At the HSE06 hybrid DFT level, Ir on Si's site in α-quartz SiO2 (space group P3221) (charge -2, spin 1/2, about C1 symmetry, nucleus: O with 1 Si at 1.58 Å and 1 Ir at 2.05 Å, part of the defect, 2.05 Å from the atom with the most spin) (remark: the sign means little, as η is near 1) shows a ¹⁷O NQCC of -3.69 MHz and an EFG asymmetry (Vxx − Vyy)/Vzz of 1. According to harmonic transition-state theory on optB88-vdW//rev-vdW-DF2, the elementary reaction Mo(C6H6)2(ads) → Mo(cyclo[CCHCHCHCHCH])(C6H6)(ads) + H(ads) on Mo(321) bearing 6.6 pre-adsorbed CO per nm² (1.67 nm² cell) (remark: the same calculation in rev-vdW-DF2 missed its lab check on clean surfaces' barriers; may be too fast, as any rise to the separated fragments isn't counted) has a common logarithm of the reaction probability per surface collision from the gas phase at 300 °C, layer blocking not included of 0.0. At the r2SCAN meta-GGA level, a Ga atom (bonded to 4 O; 2.70 Å from the defect) at interstitial H (charge -1; as H on metal; nearest metals Ga at 1.6 Å, Ga at 2.7 Å, Zn at 2.8 Å, Zn at 3.0 Å and Ga at 3.0 Å) in amorphous Ga-Zn oxide (Ga:Zn = 2:1) (remark: such values missed their lab check; a learned potential made the glass; usually not the lowest form at this charge; includes a lasting rearrangement of the glass) shows a ⁷¹Ga quadrupolar coupling constant C_Q of 30.5 MHz and an electric-field-gradient (EFG) asymmetry η of 0.88. According to HSE06 ΔSCF, an O atom (bonded to 2 Si at 1.57 to 1.59 Å with an angle of 161°; 2.3 Å from the defect's centre; 0.2 Å into the amorphous HfO2 from the SiO2/HfO2 interface nearest the channel's lower face) at interstitial H (charge -1; 0.3 Å into the amorphous HfO2 from the SiO2/HfO2 interface nearest the channel's lower face) in a stack of HfO2-on-SiO2 dielectric stack on the (110) surface of silicon (remark: atoms' shifts narrowly missed their lab check; one small model of the interface) has a change in the same atom's O 1s binding energy on introducing the defect of -0.90 eV. At the rev-vdW-DF2//r2SCAN+rVV10 level, the removal of one surface atom as GaO(g) on GaAs (110) surface, bare before adsorption, with 26.6 × 10¹⁴ O atoms/cm² adsorbed (1.35 nm² cell) (remark: not checked against measurements; a rebuilt layer, which a real surface needn't reach; an upper bound) shows a ΔE_removal at the most favorable site found, with any ligands drawn from the surface of 5.29 eV. According to RPBE//r2SCAN+rVV10, the etch step SF6(g) → F (on 2 Au) + SF5 (on 2 Au), where the SF5 is held only through its F, with no bond from its S to the surface (SF6 breaking its S-F bond) on clean Au(111) surface (1.16 nm² cell) (remark: not checked against measurements; a higher saddle may lie on the way; the saddle covers only a later part of the step; the saddle covers only part of the step; the saddle may be that of another motion) has a reverse activation energy of 0.08 eV. According to DD-PBE0 on HSE06 geometries, Tc on C's site in C (space group Fd-3m) (charge +1, spin 1, about Td symmetry, nucleus: Tc with 12 C at 1.84 to 2.58 Å, part of the defect and with the most spin) has an atomic spin population (Voronoi partitioning) of 1.550 electrons. At the HSE06 on r2SCAN geometries level, a Zn atom (bonded to 4 O; 3.70 Å from the defect) at interstitial H (charge -1; as H on metal; nearest metals Zn at 1.7 Å, In at 1.9 Å, In at 2.7 Å, In at 3.1 Å and In at 3.2 Å) in a-InZnO (In:Zn = 2:1) (remark: such values missed their lab check; a learned potential made the glass; usually not the lowest form at this charge) shows a ⁶⁷Zn C_Q of -11.6 MHz. According to rev-vdW-DF2, the reaction CH3CH2I* → CH2CH2I* + H* on Ru(0001) precovered with 2.9 CH2CHCH2 per nm² (1.02 nm² cell) (remark: this method missed its lab check on clean surfaces' barriers; any barrier to entering the layer is left out) has a TS energy vs. gas-phase reactant of -0.22 eV. According to rev-vdW-DF2//r2SCAN+rVV10, aminated m-HfO2(001) (3.8 bridging NH2, 3.8 bridging OH per nm²) with adsorbed NO (coverage 0.95 per nm², intact) (remark: not checked against measurements; the surface is metastable, as it has a lower form) has a ΔE_ads (negative means binding) of -0.39 eV. According to ωB97M-V/SMD//B3LYP-D4, the conversion of H2O + Si(OH)3(OSc(OH)2(H2O)) to Si(OH)4 + Sc(OH)3(H2O) in water (undissociated molecules at 1 mol/L in pure water, no explicit solvent) (remark: checked against only a few measurements) has a free energy of reaction ΔGr (T = 25 °C) of 18.2 kJ mol⁻¹ and an electronic energy of reaction of 45.7 kJ mol⁻¹. According to LAK on r2SCAN geometries, an In atom (bonded to 5 O; 3.59 Å from the defect) at an O vacancy (charge 0; the missing O was bonded to 1 In, 1 Ga and 2 Zn; nearest metals In at 1.7 Å, Zn at 1.9 Å, Zn at 2.2 Å, Ga at 2.6 Å and In at 3.6 Å) in amorphous indium gallium zinc oxide with an atomic ratio of In:Ga:Zn = 3:2:1 (remark: such values missed their lab check, which had only other elements; a learned potential made the glass; includes a lasting rearrangement of the glass) has a QCC C_Q for In-115 of -185 MHz. According to PBEsol on r2SCAN geometries, an extra Ag atom in amorphous HfSiO4 (charge +1, mean over cells) (remark: not checked against measurements; a learned potential made the glass) has a migration barrier over 10 Å from the lowest-energy site of 1.03 eV. At the DD-r2SCAN level, Ti on Zr's site in monoclinic ZrO2 (space group P21/c) (net spin 1 μB at charge +1 and 0 μB at charge 0) (remark: the same atoms are lower as another defect; the host also self-traps holes; from an extrapolated curve; such barriers missed their lab check, and real ones can be far lower) shows a classical hole-capture energy barrier from the crossing of the configuration-coordinate curves, initial charge 0 of 0.03 eV and a Marcus activation energy for hole capture by the defect in charge state 0 of 0.03 eV. At the BEEF-vdW on rev-vdW-DF2 geometries level, an ordered monolayer of the thiol C12H23F3S (R-SH → RS* + ½ H2, R = 12,12,12-trifluorododecyl) on bare Ta(110) surface (3.72 molecules per nm², 2 per cell) (remark: this kind of calculation missed its lab check; such changes were mostly too negative) shows a ΔΦ of -1.09 eV. According to r2SCAN meta-GGA, an O atom (bonded to 2 Ga at 1.77 to 1.78 Å) in amorphous In-Ga oxide (In:Ga = 1:2) (defect-free, quenched sample 6) (remark: such values missed their lab check; a learned potential made the glass) has a C_Q(¹⁷O) of -6.66 MHz and an electric-field-gradient (EFG) asymmetry η of 0.35. At the r2SCAN meta-GGA level, an extra Si atom in amorphous Cu50Zr50 (relaxed from the largest voids, mean over sites) (remark: this method missed its lab check; a learned potential made the glass; single hops understate the barrier to diffusion) shows an energy barrier of the most facile single hop of 0.90 eV. According to ωB97M-V/SMD//B3LYP-D4, the reaction Sn(OH)3-OSn(OH)3 + CH3COOH (aq, Sn-O cleavage, SnO2 cluster model) (3 further explicit waters, etchant at 1 mol/L, a path on which the metal first binds the new group) (remark: this method missed its lab check; includes the metal's uptake of water; the metal may hold too few waters; forms with a further bridge, which can be much lower, were left out) has a reactant-complex free energy at 25 °C, referenced to the free reactants of -81.5 kJ mol⁻¹, a free energy of the Sn–O bond-forming transition state TS1 relative to the isolated reactants at 25 °C of -65.7 kJ mol⁻¹, a relative Gibbs energy ΔG of the intermediate (bond uncleaved, incoming non-water group bound to the metal, 25 °C, separated reactants as zero) of -108.5 kJ mol⁻¹, a free-energy change from the separated reactants to the second transition state (Sn–O bond scission accompanied by hydrogen transfer) at 25 °C of -62.8 kJ mol⁻¹ and a Gibbs energy ΔG of the post-reactive complex relative to the reactants at infinite separation (25 °C) of -93.2 kJ mol⁻¹. According to optB88-vdW//rev-vdW-DF2, OOH on CO-precovered Rh(111) (9.9 CO/nm²) (1.01 nm² cell) (remark: the same calculation in rev-vdW-DF2 missed its lab check on clean surfaces; an adsorbed state may be short-lived; a bond is so stretched that an adsorbate may be little more than its pieces; includes a transfer of charge that depends on the cell, and is probably overstated) has an adsorption energy penalty vs. the clean surface (positive = weaker binding) of 0.37 eV. According to r2SCAN+rVV10, the band of the twist of CH2 bonded to C and N (mixed with the wag of CH2 bonded to C and N; the higher in wavenumber of 2 such; one mode per cell) at the reacting site before the step O-H* + O-SiH2(NEt2)* → (O)2SiH2* + HNEt2 (earlier: SiH2(NEt2)2 binds at O-H and loses NEt2 as HNEt2) on amorphous InGaZnO4 surface with 6.9 OH groups per nm² (1.2 nm² cell) (remark: such values missed their lab check in r2SCAN+rVV10; one small patch, and a learned potential made the glass) has an ω_harm of 1359 cm⁻¹. According to r2SCAN meta-GGA, diffusion of the interstitial H in bulk rock-salt TiN (remark: not checked against measurements) has a migration energy of 0.44 eV. According to HISS, a N vacancy adjacent to H in an interstitial position (V_N–H_i) in beta-N4Si3 (on the N site with 3 Si neighbours at a mean 1.74 Å, net spin 1 μB at charge -1 and 0 μB at charge -2, in a metastable form at charge -1) (remark: one charge is never the lowest (negative U); such values missed their lab check) has a PL FWHM (0 K, electron capture, initial charge -1) of 0.63 eV and a luminescence band width at 0 K for capture of a hole by the defect with charge -2 of 0.62 eV. According to TASK on r2SCAN+rVV10 geometries, 2H-WSe2 (P63/mmc) with V on 12.5% of the W sites (2.0×10²¹ cm⁻³) (bulk layered crystal, periodic array of neutral dopants, at the undoped r2SCAN+rVV10 lattice, no spin-orbit coupling) (remark: not checked against measurements) has a doping-induced valence band edge shift (aligned at the host cores) of 0.225 eV, an unfolded spectral weight of the valence band maximum of 81 %, a projection of the VBM state onto V of 22 %, a VBM exchange splitting ΔEex (minority − majority) of 0.397 eV, a CBM energy of the doped crystal relative to the pristine CBM, after alignment at the host cores of 0.056 eV and a spectral weight retained by the conduction band edge of 91 %. At the r2SCAN meta-GGA level, a Bi dopant on an Al site in InAl3As4 (space group #215) (an ordered alloy) shows a no. of unpaired electrons for defect charge +2 of 0.0, a no. of unpaired electrons for defect charge +1 of 1, a no. of unpaired electrons for defect charge 0 of 0.0 and a Bi site-projected magnetic moment inside the PAW augmentation sphere, defect charge +1 of -0.01 Bohr magnetons. At the optB88-vdW//rev-vdW-DF2 level, NiCl on Al/Ni-terminated NiAl(110) with 12.8 preadsorbed H atoms/nm² (0.94 nm² cell) (remark: the same calculation in rev-vdW-DF2 missed its lab check on clean surfaces) shows a ΔEf (vs. Ni(s), HCl(g), H2(g)) of -0.67 eV and an adsorption energy penalty vs. the clean surface (positive = weaker binding) of -0.08 eV. At the HSE06 on r2SCAN geometries level, an O atom (bonded to 3 In and 1 Ga at 1.88 to 2.28 Å) in a-InGaO (In:Ga = 2:1) (defect-free, quenched sample 4) (remark: such values missed their lab check; a learned potential made the glass) shows a C_Q(¹⁷O) of -2.77 MHz. At the r2SCAN meta-GGA level, an O atom (bonded to 3 Ga; 3.78 Å from the defect) at interstitial H (charge +1; as a hydroxyl; nearest metals Ga at 2.4 Å, Ga at 2.4 Å, In at 2.8 Å, In at 2.9 Å and Ga at 3.0 Å) in amorphous In-Ga oxide (In:Ga = 1:1) (remark: such values missed their lab check; a learned potential made the glass; includes a lasting rearrangement of the glass) shows a C_Q(¹⁷O) of 5.24 MHz and an electric-field-gradient (EFG) asymmetry η of 0.42. At the r2SCAN molecular dynamics level, the recoil ejection of W from the surface of W(110), with half a layer of O in threefold hollows (2×1) (kick along the outward normal to the W atom, which has 10 W-W and 2 W-O bonds to the surface and lies 1.14 Å below the highest atom, 1.13 nm² cell at 0 K, one trajectory after a recoil of 14.23 eV) shows a potential energy gain after 14.84 fs of 1.73 eV, a potential energy gain after 27.92 fs of 3.28 eV, a potential energy gain after 44.95 fs of 5.20 eV, a potential energy gain after 62.92 fs of 5.87 eV, a potential energy gain after 80.92 fs of 7.74 eV and a potential energy gain after 104.92 fs of 10.05 eV. According to r2SCAN meta-GGA, AlN (wurtzite), In content 12.5% and Y content 12.5% of cation sites (stress-free, one quasi-random Al36In6Y6N48 cell, lowest unconstrained path found for polarization reversal in 48 formula units) (remark: not checked against measurements) has a polarization switching barrier of 72.6 meV per formula unit. According to r2SCAN meta-GGA, a Zn atom (bonded to 4 O at 1.94 to 2.14 Å) in amorphous In-Ga-Zn oxide (In:Ga:Zn = 2:1:3) (defect-free, quenched sample 3) (remark: such values missed their lab check; a learned potential made the glass) has a ⁶⁷Zn C_Q of -20.9 MHz and an electric-field-gradient (EFG) asymmetry η of 0.85. According to harmonic transition-state theory on RPBE//rev-vdW-DF2, the reaction SiH3SiH2* → SiH3* + SiH2* on Si/Ti-terminated Ti5Si3(0001) (remark: the program warned about an electronic state; an earlier saddle may be higher) has a log10 of the forward rate coefficient in s⁻¹ at 200 °C of 6.3, a log10 of the forward rate coefficient in s⁻¹ at 300 °C of 7.5, a log10 of the forward rate coefficient in s⁻¹ at 400 °C of 8.3 and a log10 of the reverse rate constant in s⁻¹ at 300 °C, per site at unit coverages of 1.1. At the HSE06-D3//r2SCAN+rVV10 level, acetic acid adsorbed on bare α-Al2O3(1-102) (coverage 0.82 per nm², intact) (remark: at best metastable, as a reacted form is lower in r2SCAN+rVV10) shows a ΔE_ads (negative means binding) of -1.92 eV.